Formula; System; Functional; Remark; ZPE correction to the reaction energy [eV]
Si(001) 2×1 surface without co-adsorbates; "reaction Ge2H5* → GeH2* + GeH3* (decomposition of an adsorbed fragment; the group's GeH3 moves to a surface Si atom that is bonded to its site, and its Ge atom bonds to a surface Si atom that is bonded to its site) at neighbouring atoms of two dimers in one row (Si-Ge2H5 and Si-H), 2.36 nm² cell"; r2SCAN+rVV10; a state with two lone dangling bonds may have a lower, spin-polarized form; 0.01